Simulation summary

At the r2SCAN+U+rVV10 level, CoHPO3·H2O (Pc) shows a maximum atomic magnetic moment μ_max of 2.62 μB, a saturation magnetic polarisation Js of 0.00 T and a min(E_non-FM) − EFM of -3 meV per magnetic atom.

At the HSE06+D3 level, Mg2TiSnAs4 (I-42m) shows a volume per atom of 25.3 A^3/atom.